First-principles data

formula & case & method & remark & result \\
\hline
the reaction Al(CH3)Cl2* → AlCl2* + CH3* on Al/Rh-terminated RhAl(110) & - & rev-vdW-DF2 & this method puts whole depositions too far uphill & ΔE$_{rxn}$ (species adsorbed separately) 0.06 eV \\
SiH$_2$Br$_2$* → SiH$_2$Br* + Br* on the Si-terminated Mo$_3$Si(110) surface & - & rev-vdW-DF2 & not checked against measurements & ΔE$_{rxn}$ (species adsorbed separately) -0.11 eV \\
clean ruthenium (0001) surface & reaction Ru(chd)(CO)3 → Ru(chd)(CO)2* + CO* (Ru(chd)(CO)3 = tricarbonyl(1,3-cyclohexadiene)ruthenium) at a full inhibitor layer of ethanol (bound by EtOH → C2H5O* + ½ H2; 5.7 per nm²), less one molecule per cell,, 1.57 nm² periodic slab model & r²SCAN+rVV10 & not checked against measurements; the inhibitors move aside, over an unknown barrier & adsorbed-product state energy with respect to the isolated reactants -2.90 eV \\
methylated amorphous SiO2 (a model of SiOCH), with 2.8 Si-CH3 and 1.4 OH per nm² & reaction [C2H3O2]* + Ru(chd)(CO)3 → [C2H3O2]Ru(chd)(CO)2* + CO (Ru(chd)(CO)3 = tricarbonyl(1,3-cyclohexadiene)ruthenium) at a full inhibitor layer of acetic acid (bound by AcOH + OH* → C2H3O2* + H2O; 0.7 per nm²), 1.45 nm² cell & HSE06-D3(BJ)//r²SCAN+rVV10 & not checked against measurements; one patch of a glass that a learned potential made; the slab may have a lower form & adsorbed-product state energy with respect to the isolated reactants 0.90 eV; ΔE$_r$ for non-interacting reactants going to non-interacting products 1.04 eV \\
AlHI$_2$* → AlI$_2$* + H* on the Al-terminated Al$_3$Ti(110) surface & - & r²SCAN+rVV10//rev-vdW-DF2 & this method puts whole depositions too far uphill & ΔE$_{rxn}$ (species adsorbed separately) 0.04 eV \\
H loss from adsorbed HCOOH to give HCOO* and H* on Mo(110) after preadsorption of 2.3 C5H5 per nm² & periodic surface cell of 1.75 square nanometres & RPBE//rev-vdW-DF2 & not checked against measurements & ΔE$_{rxn}$ (species adsorbed separately) -1.18 eV \\
otherwise clean Si(001)-(2×1) surface & reaction CH2* → CH* + H* (decomposition of an adsorbed fragment; the group's H moves to a surface Si atom that is bonded to its site) bridging neighbouring atoms of two dimers in one row (Si and Si), 2.36 nm² simulation cell & RPBE//r²SCAN+rVV10 & not checked against measurements & E$_{rxn}$ to the product, at the best site located -0.08 eV \\
a-Si$_3$N$_4$ surface bearing 4.3 NH$_2$ groups and 4.3 NH groups per nm² & reaction [C5H7O2]* + MoCp2H2 → H* + [C5H7O2]MoH(C5H5)2 (MoCp2H2 = bis(cyclopentadienyl)dihydridomolybdenum) at a full inhibitor layer of acetylacetone (enol) (bound by Hacac + NH2* → C5H7O2* + NH3; 3.4 per nm²), less one molecule per cell,, 1.16 nm² periodic slab model & rev-vdW-DF2//r²SCAN+rVV10 & not checked against measurements; its edge-sharing tetrahedra may be unusually reactive; one patch of a glass that a learned potential made; the slab has a lower form & adsorbed-product state energy with respect to the isolated reactants 0.11 eV \\
dissociation of adsorbed acac into adsorbed CH$_3$C(O)CHC(CH$_2$)O and H on Co(0001) & acac: acetylacetonate & RPBE//rev-vdW-DF2 & not checked against measurements & ΔE$_{rxn}$ (species adsorbed separately) 0.15 eV \\
reaction MoCl5* + Si* → MoCl4* + SiCl* on Si-terminated hexagonal MoSi2(10-11) & - & r²SCAN+rVV10//rev-vdW-DF2 & this method puts whole depositions too far uphill; the surface itself rearranges & ΔE$_{rxn}$ (species adsorbed separately) -0.20 eV \\
reaction Cu(hfac)2* + H* → Cu(hfac)* + Hhfac* on Al-terminated θ-CuAl2(001) & Hhfac: hexafluoroacetylacetone (enol), hfac: hexafluoroacetylacetonate & rev-vdW-DF2 & this method puts whole depositions too far uphill & ΔE$_{rxn}$ (species adsorbed separately) -0.64 eV \\
scission of surface-bound Ti(NH$_2$)Br$_3$ into surface-bound TiBr$_3$ and NH$_2$ on the N/Ti termination of TiN(100) & - & r²SCAN+rVV10//rev-vdW-DF2 & this method puts whole depositions too far uphill & ΔE$_{rxn}$ (species adsorbed separately) 1.57 eV \\
*CH$_2$NC(CH$_3$)NC + *O → *CHNC(CH$_3$)NC + *OH on Rh(111) & - & r²SCAN+rVV10//rev-vdW-DF2 & not checked against measurements; the slab's lower magnetic state isn't used & ΔE$_{rxn}$ (species adsorbed separately) -0.06 eV \\
amorphous HfO$_2$ film surface with an areal OH density of 6.7/nm² & reaction BuSH → SBu* + H* (by S-H scission; BuSH = butanethiol), 1.19 nm² periodic slab model & ωB97M-V//r²SCAN+rVV10 & not checked against measurements; one patch of a glass that a learned potential made; the product is barely a minimum & adsorbed-product state energy with respect to the isolated reactants -0.77 eV \\
amorphous Al2O3 with 7.2 OH per nm² & reaction O-H* + Mo(MeCp)(CO)2(NO) → O-Mo(CO)2(NO)* + MeCpH (Mo(MeCp)(CO)2(NO) = dicarbonyl(methylcyclopentadienyl)(nitrosyl)molybdenum), 1.11 nm² cell & HSE06-D3(BJ)//r²SCAN+rVV10 & not checked against measurements; one patch of a glass that a learned potential made; the slab has a lower form & adsorbed-product state energy with respect to the isolated reactants -0.06 eV; ΔE$_r$ for non-interacting reactants going to non-interacting products 0.73 eV; annealed-surface reaction energy, separated reactants to separated products 0.42 eV; by-product desorption energy 0.80 eV \\
wurtzite CoO(0001) with 5.7 bridging OH per nm² (a model of cobalt's native oxide) & reaction Ru(EtCp)2 → C14H17Ru* + H* (by C-H scission, and then H2O leaves to the gas; Ru(EtCp)2 = bis(ethylcyclopentadienyl)ruthenium) at a full inhibitor layer of acetylacetone (enol) (bound by Hacac + OH* → C5H7O2* + H2O; 2.8 per nm²), less one molecule per cell,, 1.40 nm² cell & rev-vdW-DF2//r²SCAN+rVV10 & not checked against measurements; this method nearly closes the oxide's gap & adsorbed-product state energy with respect to the isolated reactants 0.39 eV; ΔE$_r$ for non-interacting reactants going to non-interacting products 1.07 eV \\
conversion of adsorbed AlH$_3$F and adsorbed TaF$_4$ into adsorbed TaHF$_4$ and adsorbed AlH$_2$F on Al-terminated Al$_3$Ta(110) & - & RPBE//rev-vdW-DF2 & this method puts whole depositions too far uphill & ΔE$_{rxn}$ (species adsorbed separately) -0.22 eV \\
hydroxylated m-ZrO$_2$($\bar{1}$11) with 4.5 × 10¹⁴ bridging OH/cm² & reaction O-H* + SiMe3(NMe2) → O-SiMe3* + HNMe2 (SiMe3(NMe2) = (dimethylamino)trimethylsilane), 1.33 nm² periodic slab model & optB88-vdW//r²SCAN+rVV10 & not checked against measurements & adsorbed-product state energy with respect to the isolated reactants -1.55 eV; ΔE$_r$ for non-interacting reactants going to non-interacting products -1.02 eV; by-product desorption energy 0.52 eV \\
amorphous WO3 with 4.1 OH per nm² (a model of tungsten's native oxide), carrying the product of O-H* + MoO2Cl2 → O-MoO2Cl* + HCl & reaction MoO2Cl* + H2 → (MoO2Cl·H2)* (with its H-H bond parted), 1.46 nm² periodic slab model & r²SCAN+rVV10 & not checked against measurements; one patch of a glass that a learned potential made; the path was followed in a higher electronic state; the precursor's own reaction is doubtful & adsorbed-product state energy with respect to the isolated reactants -0.26 eV \\
CH$_3$CCHC(CH$_2$)O* → CH$_3$CCHCCH$_2$* + O* on the Si-terminated NiSi$_2$(111) surface & - & rev-vdW-DF2 & not checked against measurements & ΔE$_{rxn}$ (species adsorbed separately) 0.13 eV \\
the reaction Al(C2H5)3* + TiCl4* → Al(C2H5)3Cl* + TiCl3* on Al-terminated γ-TiAl(110) & - & rev-vdW-DF2 & this method puts whole depositions too far uphill & ΔE$_{rxn}$ (species adsorbed separately) 0.49 eV \\
sp²-bonded amorphous BN & reaction B-N + NH3 → B-NH2 + H-N of one molecule with one B-N bond, on average for 3 bonds taken as representative & r²SCAN on r²SCAN+rVV10 geometries & the same calculation in r2SCAN+rVV10 missed its lab check on reaction energies; the glass is a bond-switching model; at some sites the attacked bond doesn't fully break & energy change on reaction, starting from the free gas and the gas-free glass (negative when favoured) 0.31 eV \\
the reaction NH* + O* → OH* + N* on Si-terminated PtSi(011) (axes b < a < c) & - & rev-vdW-DF2 & not checked against measurements; the surface itself rearranges & ΔE$_{rxn}$ (species adsorbed separately) 0.24 eV \\
dissociation of adsorbed CH$_3$N(CH$_3$)CCH$_2$ into adsorbed CH$_3$N(CH$_3$)CCH and H on the Al/Ni-terminated NiAl(110) surface & - & RPBE//rev-vdW-DF2 & not checked against measurements & ΔE$_{rxn}$ (species adsorbed separately) -0.04 eV \\